clean AlSb(110), reaction Si2H6(g) → SiH3* + SiH3* (dissociative adsorption; SiH3 goes to the Sb atom and SiH3 to the Al atom) at two bonded surface atoms (bare Al and bare Sb), 1.61 nm² cell by r2SCAN+rVV10 => Bader charge of the reacting Sb atom at the transition state -1.48 e, Bader charge of the reacting Al atom at the transition state 1.89 e